DFT results

Compound, Space group, Case, Method, IP [eV]
InAl3As4, "P3m1, no. 156", "(11-20) facet, 10.2 Å thick film", hybrid DFT (HSE06), 5.67